BiSb3Se2Te2S2 (Cm) by PBE+D3(BJ) => average bond length from Te to its 3 closest atoms 3.026 Å, average bond length from S to its 3 closest atoms 2.820 Å